otherwise H-covered Si(001)-2×1 with rebonded SB steps, reaction SiH2Cl2(g) → SiHCl2* + H* (dissociative adsorption) at the two atoms of the upper terrace's last dimer (bare Si and bare Si), 4.73 nm² cell by r2SCAN+rVV10 => transition-state interatomic distance of the Si–Si bond made in the reaction 3.03 angstrom, transition-state interatomic distance of the H–Si bond made in the reaction 1.72 angstrom, transition-state interatomic distance of the Si–H bond broken in the reaction 1.58 angstrom, lower bound on ν‡ (imaginary mode, absolute value) 94 1/cm
H-covered Si(001)-2×1, with one P atom just under the site, reaction SiCl2(g) + H* → SiHCl2* (insertion in a surface bond) at a surface Si atom, 2.36 nm² cell by r2SCAN+rVV10 (remark: its electronic state is in doubt; other bonds change too) => transition-state interatomic distance of the Si–Si bond made in the reaction 2.31 angstrom, transition-state interatomic distance of the Si–H bond made in the reaction 1.75 angstrom, transition-state interatomic distance of the Si–H bond broken in the reaction 1.76 angstrom, lower bound on ν‡ (imaginary mode, absolute value) 175 1/cm
otherwise hydrogen-terminated silicon (001)-(2×1) with one antimony atom just below the adsorption site, reaction Si2H6(g) → SiH3* + SiH3* (dissociative adsorption) at the two atoms of one dimer (bare Si and bare Si), 2.36 nm² cell by r2SCAN+rVV10 => Si-Si distance at the transition state (a bond that the reaction forms, shorter of two) 2.62 Å, Si-Si distance at the transition state (a bond that the reaction forms, longer of two) 2.83 Å, TS bond length of the Si–Si bond that is cleaved 2.48 angstrom, lower bound on ν‡ (imaginary mode, absolute value) 225 1/cm
clean Si(001)-2×1 with a single Ge atom immediately beneath the site, reaction Si2H6(g) → Si2H5* + H* (dissociative adsorption) at the two atoms of one dimer (bare Si and bare Si), 2.36 nm² cell by r2SCAN+rVV10 => transition-state interatomic distance of the Si–Si bond made in the reaction 2.93 angstrom, transition-state interatomic distance of the H–Si bond made in the reaction 1.63 angstrom, transition-state interatomic distance of the Si–H bond broken in the reaction 1.69 angstrom, lower bound on ν‡ (imaginary mode, absolute value) 138 1/cm